Computed values

crystal, symmetry, functional, calculated band gap [eV]
HfAu4, I4/m, MS1, 0.00